DFT results

The F-F pair (F_i–F_O) in baddeleyite (zirconia) (charge +1, spin 1/2, on the O site with 3 Zr at a mean 2.09 Å, about C1 symmetry, nucleus: Zr with 7 O at 2.05 to 2.27 Å, 3.53 Å from the atom with the most spin) was studied in r2SCAN on HSE06 geometries (remark: the isotropic part is numerically unsure by about 3 MHz; the isotropic part lacks core polarization; in a test radical the isotropic part was over 25% off the all-electron value), where its isotropic component of the ⁹¹Zr hyperfine tensor equals 1.82 MHz.

An O atom (bonded to 1 In and 3 Zn; 4.00 Å from the defect) at interstitial H (charge -1; as a hydroxyl; nearest metals In at 2.4 Å, Zn at 2.5 Å, Zn at 2.5 Å, In at 2.6 Å and Zn at 3.4 Å) in amorphous InZnO_x (In/Zn = 1/2) was studied in LAK on r2SCAN geometries (remark: such values missed their lab check; a learned potential made the glass; it may ionize in a larger cell; metals trap two of the electrons, and in HSE06 such forms are almost never as stable as charge +1), where its C_Q(¹⁷O) equals 2.49 MHz.

Within PBEsol ΔSCF on r2SCAN+rVV10 geometries, an O atom (in C2H5O; bonded to C, and to Hf of the surface; accepting an H bond from O) of reacted EtOH (split into C2H5O (on Hf) and H (on O)) on clean amorphous HfO2 (surface coverage 0.84 nm⁻²) (remark: not checked against measurements; one small patch, and a learned potential made the glass; other products may be lower) is found to have a ΔEB O 1s relative to gas-phase EtOH O bonded to H and C of -2.29 eV.

Within rev-vdW-DF2, the decomposition of adsorbed WO2 to adsorbed WO and adsorbed O on silicon-terminated tetragonal WSi2(112) with 12.1 preadsorbed oxygen atoms per square nanometer (1.24 nm² surface supercell) (remark: this method missed its lab check on clean surfaces' barriers; the surface itself rearranges; the layer rearranges into a higher form than its reference, and a lower one may exist; an adsorbed state may be short-lived; may include a further rebuilding of the surface; no saddle, and the path may rise further) is found to have an energy barrier of the proposed pathway from the adsorbed reactant of 2.07 eV.

Within r2SCAN, interstitial Si near the interface of HfO2/SiO2 on Si(001) (0.4 Å into the amorphous SiO2 from interface 2, the first interface of SiO2 with HfO2, bonded to 3 O + 1 Si at charge +2, bonded to 3 O + 1 Si at charge 0) (remark: one site in one model; shallow levels aren't counted; includes a wider rearrangement of the stack) is found to have a stable charge state throughout the Si band gap of 2 e.

the reaction Hf(N(CH3)2)Cp(NH)* → Hf(HN(CH3)2)CpN* on Hf/N-terminated HfN(100) was studied in rev-vdW-DF2, where its TS N···H distance (bond cleavage) equals 1.26 Å, its N-H bond length in the transition state (forming bond) equals 1.36 Å, its magnitude of the TS imaginary frequency with the slab atoms held fixed equals 1227 cm⁻¹, its Q_ads^TS (Bader, net) equals -0.66 e and its ZPE correction to the forward barrier equals -0.13 eV.

The band of the Si-H stretch of SiH bonded to two Cl and Ge (one mode per cell) at the reacting site after the step SiH2Cl2(g) → SiHCl2* + H* (at the two atoms of one dimer (bare Ge and bare Ge)) on pristine Ge(001)(2×1) (2.6 nm² supercell) was studied in r2SCAN+rVV10 (remark: the product may have lower forms), where its bond length averaged over the stretching bonds equals 1.481 Å and its Cartesian force constant of the bonded pair projected onto the bond axis equals 17.0 eV/Å².

the reaction TaF5* → TaF4* + F* on Si-terminated TaSi2(10-12) precovered with 17.7 Ta per nm² (1.53 nm² cell) was studied in harmonic transition-state theory on r2SCAN+rVV10//rev-vdW-DF2 (remark: the same calculation in rev-vdW-DF2 missed its lab check on clean surfaces' barriers; the layer has a lower arrangement that the search missed; the surface itself rearranges; a lower path, on which other bonds change too, may exist; may be too fast, as any rise to the separated fragments isn't counted), where its log10 of the reactive uptake coefficient per gas-surface collision at T = 300 °C equals 0.0.

Within r2SCAN+rVV10, a gain peak (mostly the O-H stretch of hydrogen-bonded OH bonded to Si; the higher in wavenumber of 2 such) in the infrared difference spectrum (after less before, reacting groups only, field normal to the surface, 20 cm-1 line width) of the step O-H* + SiMe3(OEt) → O-SiMe2(OEt)* + CH4 on alpha-cristobalite SiO2 (101) surface carrying 4.9 × 10¹⁴ single silanols/cm² (1.6 nm² supercell) (remark: not checked against measurements; the product may have lower forms) is found to have an integrated absorption intensity A gained per cell, as for one IR line of equal height of 200 km/mol.

Within LAK on r2SCAN geometries, an O atom (bonded to 2 Ga and 1 Zn; 3.05 Å from the defect) at an O vacancy (charge 0; the missing O was bonded to 1 Ga and 3 Zn; nearest metals Ga at 1.4 Å, Zn at 1.7 Å, Zn at 1.8 Å, Zn at 2.5 Å and Zn at 3.5 Å) in amorphous oxide with a metal composition of In:Ga:Zn = 1:3:6 (remark: such values missed their lab check; a learned potential made the glass) is found to have a C_Q(¹⁷O) of 3.81 MHz.

[Pb(C6H6O7)(H2O)5](aq) (pentagonal pyramidal, singlet, ligand bound by 1 carboxyl O, protonated at alcohol O and carboxyl O; ligand, in any protonation state: citrate) was studied in ωB97M-V/SMD//B3LYP-D4 with 12 explicit outer waters, where its combined IAO charge of all outer-sphere H2O molecules equals -0.14 e.

Within rev-vdW-DF2, the band of the Si-H stretch of SiH bonded to three Si (the lower in wavenumber of 2 such; one mode per cell) at the reacting site after the step Si-H* + Mo(NtBu)2(NMe2)2 → Si-Mo(NtBu)2(NMe2)* + HNMe2 on H-terminated Si(100)-(2×1) (one H per dimer atom) (1.2 nm² supercell) (remark: the product may have lower forms) is found to have a bond length averaged over the stretching bonds of 1.509 Å.

Within r2SCAN+rVV10 on rescaled rev-vdW-DF2 geometries, Pd in place of one Si atom 2.7 Å below the Si-terminated IrSi(011) surface (axes b < a < c) (remark: the same calculation in rev-vdW-DF2 missed its lab check on pure metals) is found to have a formation energy of substitutional Pd on the Si site (referenced to the elemental solids) of 3.36 eV.

the formation of RuH3(NH2)(PF3)3 from RuH2(PF3)3 and NH3 by gas-phase oxidative addition was studied in ωB97X-D3(BJ) (remark: a species has a lower, rearranged form; a species is a high-lying triplet, not what would really form), where its molar reaction entropy ΔrS at T = 298 K and p = 1 bar equals -112.2 J/(mol K) and its zero-point energy correction to the reaction enthalpy equals -18.2 kJ mol⁻¹.

Within PW6B95-D3(BJ)//ωB97X-D3(BJ), the product complex (PC) of the gas-phase protolysis reaction WF6 + CH3C(O)OH → W(CH3C(O)O)F5 + HF (2S+1 = 1) (remark: not checked against measurements) is found to have a relative enthalpy at 298 K (vs. separated reactants) of 15.6 kJ mol⁻¹.

The ligand transfer O* + NbF5 → O-NbF4* + F*, which hands F to a top Sn atom (originally bonded to 5 O) on bare rutile SnO2(110) (1.29 nm² cell) was studied in rev-vdW-DF2//r2SCAN+rVV10 (remark: not checked against measurements; sensitive to the slab's thickness), where its pre-reaction adsorption energy, negative for a bound state equals -1.87 eV.